DFT results

Crystal	Symmetry	Theory	Remark	Result
BaSrIn4O8	Pm	r²SCAN+D3(BJ)	-	hole mass (harmonic mean over directions) 1.487 m_e
TiSi3C4	P3m1	GGA-PBEsol	-	hole mass (harmonic mean over directions) 0.724 m_e; shear modulus (Hill average) 91.09 GPa; Young's modulus (Hill average) 237.9 GPa; elastic constant C11 414.4 GPa; elastic constant C12 111.5 GPa
GaBAl4N6	Cm	DFT-LDA	-	hole mass (harmonic mean over directions) 0.654 m_e
Sr2MgSb2	Cmc21	mBEEF	-	hole mass (harmonic mean over directions) 0.493 m_e
RbNaTiO3	Cmcm	DFT-LDA	doubtful	hole mass (harmonic mean over directions) 2.154 m_e
ScSb2SeS3Br	Cm	r²SCAN	-	hole mass (harmonic mean over directions) 0.512 m_e; highest zone-centre vibration of the computed cell 303.3 cm⁻¹; energy of mixing from ScSb2S4Br and ScSb2Se4Br in the C2/m structure -8.056 meV/atom
FrK3F4	Cmmm	HISS+SOC	doubtful	hole mass (harmonic mean over directions) 2.810 m_e
CaAgRhH6	F-43m	optB88-vdW	doubtful	hole mass (harmonic mean over directions) 1.252 m_e
AgCuCdGeS4	I-4	GGA-PBEsol	-	hole mass (harmonic mean over directions) 0.196 m_e; shear modulus (Hill average) 22.98 GPa; Young's modulus (Hill average) 62.42 GPa; elastic constant C11 94.51 GPa; elastic constant C12 66.83 GPa; elastic constant C13 62.89 GPa
K2Li2HfTe4	C222	GGA-PBEsol	-	hole mass (harmonic mean over directions) 0.590 m_e; shear modulus (Hill average) 6.26 GPa; Young's modulus (Hill average) 16.39 GPa; Poisson's ratio (Hill average) 0.310; longitudinal speed of sound in a polycrystal 2.280 km/s
strontium gallate (SrGa2O4)	Pnma	GGA-PBEsol	-	hole mass (harmonic mean over directions) 1.192 m_e; shear modulus (Hill average) 84.54 GPa; Young's modulus (Hill average) 217.1 GPa; Poisson's ratio (Hill average) 0.284; longitudinal speed of sound in a polycrystal 6.669 km/s
K2MgGeSeS3	Cm	GGA-PBEsol	-	hole mass (harmonic mean over directions) 0.885 m_e; shear modulus (Hill average) 14.90 GPa; Young's modulus (Hill average) 37.65 GPa; highest zone-centre vibration of the computed cell 381.1 cm⁻¹; energy of mixing from K2MgGeSe4 and K2MgGeS4 in the I-42m structure 3.578 meV/atom; Poisson's ratio (Hill average) 0.264